Calculated properties

crystal & space group & case & method & remark & result \\
\hline
4H-CSi & - & Rh substitutional on Si (RhSi), lowest formation energy configuration for each q & DFT-HSE06 & not checked against measurements & ΔE^f (q = -1, E$_F$ = E$_v$, hydrostatic, ΔV/V$_0$ = -1.5%) 137 meV; ΔE^f (q = -1, E$_F$ = E$_v$, hydrostatic, ΔV/V$_0$ = +1.5%) -133 meV; E$_{form}$(ε$_{biax}$ = -2%) − E$_{form}$(ε$_{biax}$ = 0), (001) plane, q = -1, E$_F$ = E$_V$ 168 meV; E$_{form}$(ε$_{biax}$ = +2%) − E$_{form}$(ε$_{biax}$ = 0), (001) plane, q = -1, E$_F$ = E$_V$ -391 meV; change in defect formation energy at -1% strain under uniaxial stress along [100] for charge state -1, most favorable orientation, Fermi level at the VBM -58 meV; change in defect formation energy at +1% strain under uniaxial stress along [100] for charge state -1, most favorable orientation, Fermi level at the VBM -134 meV \\
β-N$_4$Si$_3$ & - & interstitial Si (Si$_{\mathrm{i}}$), lowest formation energy configuration for each q & DFT-HSE06 & the supercell may bias an open shell's anisotropy; not checked against measurements & ΔE^f (q = +1, E$_F$ = E$_v$, hydrostatic, ΔV/V$_0$ = -1.5%) 103 meV; ΔE^f (q = +1, E$_F$ = E$_v$, hydrostatic, ΔV/V$_0$ = +1.5%) -100 meV; E$_{form}$(ε$_{biax}$ = -2%) − E$_{form}$(ε$_{biax}$ = 0), (001) plane, q = +1, E$_F$ = E$_V$ 421 meV; E$_{form}$(ε$_{biax}$ = +2%) − E$_{form}$(ε$_{biax}$ = 0), (001) plane, q = +1, E$_F$ = E$_V$ -364 meV; change in defect formation energy at -1% strain under uniaxial stress along [100] for charge state +1, most favorable orientation, Fermi level at the VBM 59 meV; change in defect formation energy at +1% strain under uniaxial stress along [100] for charge state +1, most favorable orientation, Fermi level at the VBM -54 meV \\
AlN & - & Zn–H complex (Zn$_{\mathrm{Al}}$–H$_{\mathrm{i}}$), lowest formation energy configuration for each q & DFT-HSE06 & the pair may not be bound; not checked against measurements & ΔE^f (q = -2, E$_F$ = E$_v$, hydrostatic, ΔV/V$_0$ = -1.5%) 168 meV; ΔE^f (q = -2, E$_F$ = E$_v$, hydrostatic, ΔV/V$_0$ = +1.5%) -170 meV; E$_{form}$(ε$_{biax}$ = -2%) − E$_{form}$(ε$_{biax}$ = 0), (001) plane, q = -2, E$_F$ = E$_V$ 576 meV; E$_{form}$(ε$_{biax}$ = +2%) − E$_{form}$(ε$_{biax}$ = 0), (001) plane, q = -2, E$_F$ = E$_V$ -640 meV; change in defect formation energy at -1% strain under uniaxial stress along [100] for charge state -2, most favorable orientation, Fermi level at the VBM 113 meV; change in defect formation energy at +1% strain under uniaxial stress along [100] for charge state -2, most favorable orientation, Fermi level at the VBM -118 meV \\
baddeleyite-type HfO$_2$ & - & Sn substitutional on Hf (SnHf), lowest formation energy configuration for each q & DFT-HSE06 & not checked against measurements & ΔE^f (q = 0, hydrostatic, ΔV/V$_0$ = -1.5%) 1 meV; ΔE^f (q = 0, hydrostatic, ΔV/V$_0$ = +1.5%) -4 meV; formation enthalpy change of the defect in charge state 0 with -2% equibiaxial strain in the (001) plane -81 meV; formation enthalpy change of the defect in charge state 0 with +2% equibiaxial strain in the (001) plane 48 meV; formation energy relative to the unstrained crystal at -1% strain under [100] uniaxial stress, defect charge 0 -2 meV; formation energy relative to the unstrained crystal at +1% strain under [100] uniaxial stress, defect charge 0 2 meV \\
diamond cubic Si & Fd-3m & Cu on Si's site, in its lowest form at each charge & DFT-HSE06 & the spin is unsure & ΔE^f (q = 0, hydrostatic, ΔV/V$_0$ = -1.5%) -31 meV; ΔE^f (q = 0, hydrostatic, ΔV/V$_0$ = +1.5%) 25 meV; ΔE$_f$ at -2% biaxial strain in the (001) plane, lowest-energy defect orientation, q = 0 -367 meV; ΔE$_f$ at +2% biaxial strain in the (001) plane, lowest-energy defect orientation, q = 0 -184 meV; formation energy at -1% strain under [110] uniaxial stress relative to the unstrained crystal, charge state 0, energetically most favourable orientation -133 meV \\
beta-Ga$_2$O$_3$ & C2/m & Nb substitutional on Ga (NbGa), lowest formation energy configuration for each q & DFT-HSE06 & not checked against measurements & ΔE^f (q = +2, E$_F$ = E$_v$, hydrostatic, ΔV/V$_0$ = -1.5%) 101 meV; ΔE^f (q = +2, E$_F$ = E$_v$, hydrostatic, ΔV/V$_0$ = +1.5%) -100 meV; E$_{form}$(ε$_{biax}$ = -2%) − E$_{form}$(ε$_{biax}$ = 0), (001) plane, q = +2, E$_F$ = E$_V$ 146 meV; E$_{form}$(ε$_{biax}$ = +2%) − E$_{form}$(ε$_{biax}$ = 0), (001) plane, q = +2, E$_F$ = E$_V$ 37 meV; change in defect formation energy at -1% strain under uniaxial stress along [100], charge state +2, Fermi level at the VBM -7 meV; change in defect formation energy at +1% strain under uniaxial stress along [100], charge state +2, Fermi level at the VBM 10 meV \\
HfZrO4 & Pc & W on Hf's site next to interstitial O, an ordered alloy, in its lowest form at each charge & DFT-HSE06 & the supercell may bias an open shell's anisotropy; not checked against measurements & ΔE^f (q = -1, E$_F$ = E$_v$, hydrostatic, ΔV/V$_0$ = -1.5%) 96 meV; ΔE^f (q = -1, E$_F$ = E$_v$, hydrostatic, ΔV/V$_0$ = +1.5%) -89 meV; E$_{form}$(ε$_{biax}$ = -2%) − E$_{form}$(ε$_{biax}$ = 0), (001) plane, q = -1, E$_F$ = E$_V$ 18 meV; E$_{form}$(ε$_{biax}$ = +2%) − E$_{form}$(ε$_{biax}$ = 0), (001) plane, q = -1, E$_F$ = E$_V$ -121 meV; change in defect formation energy at -1% strain under uniaxial stress along [100], charge state -1, Fermi level at the VBM 19 meV; change in defect formation energy at +1% strain under uniaxial stress along [100], charge state -1, Fermi level at the VBM -30 meV \\
BN & F-43m & C on N's site next to a vacancy of N, in its lowest form at each charge & DFT-HSE06 & not checked against measurements & ΔE^f (q = 0, hydrostatic, ΔV/V$_0$ = -1.5%) 25 meV; ΔE^f (q = 0, hydrostatic, ΔV/V$_0$ = +1.5%) -35 meV; ΔE$_f$ at -2% biaxial strain in the (001) plane, lowest-energy defect orientation, q = 0 -29 meV; ΔE$_f$ at +2% biaxial strain in the (001) plane, lowest-energy defect orientation, q = 0 -126 meV; formation energy at -1% strain under [110] uniaxial stress relative to the unstrained crystal, charge state 0, energetically most favourable orientation -3 meV; formation energy at +1% strain under [110] uniaxial stress relative to the unstrained crystal, charge state 0, energetically most favourable orientation -42 meV \\
GaP & - & N substitutional on P (NP), lowest formation energy configuration for each q & DFT-HSE06 & not checked against measurements & ΔE^f (q = 0, hydrostatic, ΔV/V$_0$ = -1.5%) -189 meV; ΔE^f (q = 0, hydrostatic, ΔV/V$_0$ = +1.5%) 182 meV; formation enthalpy change of the defect in charge state 0 with -2% equibiaxial strain in the (001) plane -295 meV; formation enthalpy change of the defect in charge state 0 with +2% equibiaxial strain in the (001) plane 270 meV; formation energy relative to the unstrained crystal at -1% strain under [110] uniaxial stress, defect charge 0 -70 meV; formation energy relative to the unstrained crystal at +1% strain under [110] uniaxial stress, defect charge 0 68 meV \\
InGaZnO4 & P2/m & Ir on Ga's site, with its cations ordered, in its lowest form at each charge & DFT-HSE06 & the supercell may bias an open shell's anisotropy; not checked against measurements & ΔE^f (q = +1, E$_F$ = E$_v$, hydrostatic, ΔV/V$_0$ = -1.5%) 112 meV; ΔE^f (q = +1, E$_F$ = E$_v$, hydrostatic, ΔV/V$_0$ = +1.5%) -107 meV; E$_{form}$(ε$_{biax}$ = -2%) − E$_{form}$(ε$_{biax}$ = 0), (001) plane, q = +1, E$_F$ = E$_V$ 16 meV; E$_{form}$(ε$_{biax}$ = +2%) − E$_{form}$(ε$_{biax}$ = 0), (001) plane, q = +1, E$_F$ = E$_V$ -12 meV; change in defect formation energy at -1% strain under uniaxial stress along [100], charge state +1, Fermi level at the VBM -28 meV; change in defect formation energy at +1% strain under uniaxial stress along [100], charge state +1, Fermi level at the VBM 25 meV \\
GaN & - & As substitutional on Ga (AsGa), lowest formation energy configuration for each q & DFT-HSE06 & not checked against measurements & ΔE^f (q = 0, hydrostatic, ΔV/V$_0$ = -1.5%) 108 meV; ΔE^f (q = 0, hydrostatic, ΔV/V$_0$ = +1.5%) -108 meV; formation enthalpy change of the defect in charge state 0 with -2% equibiaxial strain in the (001) plane -32 meV; formation enthalpy change of the defect in charge state 0 with +2% equibiaxial strain in the (001) plane 4 meV; formation energy relative to the unstrained crystal at -1% strain under [100] uniaxial stress, defect charge 0 -5 meV; formation energy relative to the unstrained crystal at +1% strain under [100] uniaxial stress, defect charge 0 1 meV \\